Simulation summary

Calculations on a neutral H interstitial in YPtZnAl2 [I4mm] (25-atom cell) with TM yield a density of states within about 0.4 eV of the Fermi level of 0.472 states/eV per atom. Calculations on the Sr_Ca defect in tetragonal CaIrAl4Si2 [P4/mmm, no. 123] (site fraction 1/4) with r²SCAN yield a lattice constant a of 4.160 Å, a lattice constant c of 8.360 Å, a mean distance from the doped site to its 16 nearest neighbours of 3.337 Å and a change in volume per atom of 0.736 %. With GGA-PBEsol, we obtain for the V_Se^{0} defect (site 2 of 3) in monoclinic Mg2Zn4S3Se3 [Pm, no. 6] (24-atom cell, chemical potentials of the pure elements) a defect formation energy of 3.66 eV. Calculations on orthorhombic YbBr2 (ytterbium(II) bromide) [Pbcn, no. 60] with r²SCAN (remark: doubtful) yield a calculated widest gap near the Fermi level of 0.991 eV and a calculated gap between filled and empty levels of 0.991 eV. With r²SCAN, we obtain for CaRh2GaGe [I4mm] a lattice constant a of 4.190 Å and a lattice constant c of 10.24 Å. With GGA-PBEsol, we obtain for the (101) surface of tetragonal Hf2Nb2Zn [I4/mmm, no. 139] (9.8-Å-thick slab) a surface energy of 2.42 J/m². Calculations on Ag substituting for Bi in MgBi2O6 [P42/mnm] (1 in 8) with GGA-PBEsol yield a substitution energy of 5.04 eV. Calculations on tetragonal Co4Ni [I4/m, no. 87] with HSE12s (remark: doubtful: the cell isn't fully relaxed) yield a volume of 12.7 Å³ per atom. Calculations on the (001) surface of tetragonal CaAg4P2 [P42/mnm, no. 136] (10.2-Å-thick slab) with optB88-vdW (remark: doubtful: it includes the strain energy of another functional's geometry) yield a surface energy of 0.99 J/m². Calculations on the Li_i^{0} defect in trigonal Hf2TiV2Se10 [P-3m1, no. 164] (cell size N_atoms = 45) with rVV10 yield a largest shift of a host atom of 0.168 Å. With v2-sregTM, we obtain for the (11-20) surface of trigonal Fe2Co [P-3m1, no. 164] (7.9-Å-thick slab) a density of states within about 0.2 eV of the Fermi level of 0.624 states/eV per atom, a spin polarisation near the Fermi level of -47.17 % and a largest spin moment on one atom of 2.841 μB. With r²SCAN, we obtain for Cu2In2S3Te [C2] a lattice constant a of 12.78 Å, a lattice constant b of 5.713 Å, a lattice constant c of 5.679 Å and a β of the conventional cell of 116.2 °.